copper titanate (space group Cc, #9) | r2SCAN+U | lowest optical vibration at Γ 147 cm⁻¹
CeO8Pd6 (space group Immm, #71) | r2SCAN | net moment 0.00 μB per atom
HgMg2S3 (space group Fdd2, #43) | r2SCAN | lattice thermal conductivity along a at 300 K by the Boltzmann equation in r2SCAN 1.66 W/(m K) | lattice thermal conductivity along b at 300 K by the Boltzmann equation in r2SCAN 1.73 W/(m K) | lattice thermal conductivity along c at 300 K by the Boltzmann equation in r2SCAN 1.71 W/(m K) | free path beyond which half of the heat is carried at 300 K by the Boltzmann equation in r2SCAN 17.4 nm | mean lattice thermal conductivity with one isotope of each element at 300 K by the Boltzmann equation in r2SCAN 1.73 W/(m K) | share of the heat-carrying phonons' scattering that is by four-phonon collisions at 300 K by the Boltzmann equation in r2SCAN 24.3 %
ordered AgGeSbSe2.5S0.5 (space group Pc, #7) | r2SCAN | volume 25.1 Å³ per atom
CRe6Ru (space group P-6m2, #187) | r2SCAN | net moment 0.00 μB per atom
(101) Al4Li2N8NbV surface (space group P2_1, #4) | r2SCAN | surface energy 1.80 J/m²
ZnGa2GeN4 (space group I-42m) | DD-RSH-CAM with spin-orbit coupling | calculated excess of the least direct gap over the band gap by DD-RSH-CAM 0.00 eV
chromium orthovanadate-III, temperature: 300 | Boltzmann equation in r2SCAN (remark: without scattering by spins) | mean lattice thermal conductivity at 300 K by the Boltzmann equation in r2SCAN 27.59 W/(m K) | lattice thermal conductivity in r2SCAN at 300 K in the worst direction 26.1 W/(m K) | ratio of the best direction's lattice thermal conductivity to the worst's at 300 K by the Boltzmann equation in r2SCAN 1.09
B22P3S4 (space group P-3m1, #164) | HSE06 | calculated least direct gap 3.98 eV
P3TeZr4 (space group P-6m2, #187) | r2SCAN | energy of formation -1.45 eV per atom
(10-10) AuCl6Ge2Li surface (space group R-3, #148) | r2SCAN | surface energy 0.04 J/m²
(001) beta-Bi2Pd surface | r2SCAN+rVV10 | work function 3.82 eV